First-principles data

At the DFT-LDA level, potassium mercury phosphide (K4HgP2) (R-3m, rhombohedral) shows a calculated largest energy gap near the Fermi level of 1.046 eV and a calculated energy gap between occupied and unoccupied states of 1.046 eV.